Calculated properties

Crystal, Case, Functional, Remark, Result
pristine Cu(111), "Br atom (in Br2Sn; bonded to Sn, and to 3 Cu of the surface; one of 2 alike) of reacted SnBr4 (split into Br2Sn (on Cu) and 2 × Br (on Cu)), θ = 1.14 nm⁻²", PBEsol ΔSCF on r2SCAN+rVV10 geometries, not checked against measurements; other products may be lower, "core-level Br 3d5/2 binding-energy shift (relative to Br bonded to Sn in gaseous SnBr4, after adding the adsorbate-free surface's work function) -2.33 eV"
"Ir(111), with a quarter layer of O in fcc hollows (2×2)", "Br atom (bonded to Br, and to Ir of the surface) of intact adsorbed Br2, coverage 0.98 per nm²", RPBE ΔSCF on r2SCAN+rVV10 geometries, "not checked against measurements; at best metastable, as a reacted form is lower", "core-level Br 3d5/2 binding-energy shift (relative to Br bonded to Br in gaseous Br2, after adding the adsorbate-free surface's work function) -3.01 eV"
hydroxylated (-111) surface of monoclinic HfO2 with 2.3 terminal and 2.3 bridging OH groups per nm², "Br atom (in Br3Hf; bonded to Hf) of reacted HfBr4 (split into Br3Hf (on Hf and O) and Br (on Hf)), θ = 0.76 nm⁻²", HSE06 ΔSCF on r2SCAN+rVV10 geometries, not checked against measurements; other products may be lower, core-level Br 3d5/2 binding-energy shift (relative to Br bonded to Hf in gaseous HfBr4) -2.17 eV
bare Ru(0001), "Br atom (bonded to 3 Ru of the surface; one of 2 alike) of reacted Br2 (split into 2 × Br (on Ru)), coverage 0.99 per nm²", RPBE ΔSCF on r2SCAN+rVV10 geometries, not checked against measurements; other products may be lower, "core-level Br 3d5/2 binding-energy shift (relative to Br bonded to Br in gaseous Br2, after adding the adsorbate-free surface's work function) -3.14 eV"